formula	space group	case	method	remark	γ_surf [J/m2]
LiZn3InS5	P1	(310) surface	r2SCAN+rVV10	-	0.70
Cs2C2O4	P21/c	(102) surface	r2SCAN+rVV10	-	0.32
Sc7Ga(AsO4)8(100) surface	C2/m	-	r²SCAN	-	0.92
CdGa2SiAs4(110) surface	I-42m	-	r2SCAN+rVV10	-	0.81
ordered MgTe0.75S0.25(101) surface	Pmm2	-	r2SCAN+rVV10	-	0.62
RaNbO3(310) surface	Pm-3m	-	r²SCAN	-	1.34
YZrOs4(10-12) surface	P63mc	-	r²SCAN	-	2.42
K7La5H2O10(01-18) surface	P-3m1	-	r²SCAN	-	0.44
Cd2Be3Se4S(1-20) surface	P1	-	r2SCAN+rVV10	-	0.56
ordered Mn2Ga0.5Al0.5C(10-12) surface	P-6m2	-	r²SCAN	-	1.75
NiIr7(331) surface	Fm-3m	-	r²SCAN	-	2.82
indium monoselenide(001) surface	Pnnm	-	r2SCAN+rVV10	-	0.52
RbAcSiO4	Pnma	(111) surface	r²SCAN	-	0.83
Ce2MgZr5N10(102) surface	Cm	-	r²SCAN	may be polar	1.72
Na7Mg8CdOF23(001) surface	Pm	-	r2SCAN+rVV10	-	0.80
ZnPdSe2(104) surface	P42/mmc	-	r²SCAN	-	0.62
NiAlO2(01-15) surface	R-3m	nonmagnetic calculation	LDA	-	1.77
WCd7As16	I222	(101) surface	r2SCAN+rVV10	-	0.56
Hf2TeI2(0001) surface	R3m	-	r2SCAN+rVV10	-	0.15
In3SbSe3(10-16) surface	P3m1	-	r2SCAN+rVV10	may be polar	0.64
CoNi12Ga2Sb(112) surface	I4/mmm	-	r²SCAN	-	2.06
FePd6(20-3) surface	C2/m	-	r²SCAN	-	1.80
Ca5LaGe3(051) surface	Imm2	-	r²SCAN	-	0.66
tellurium monoiodide(11-21) surface	P-3m1	-	r2SCAN+D4	-	0.18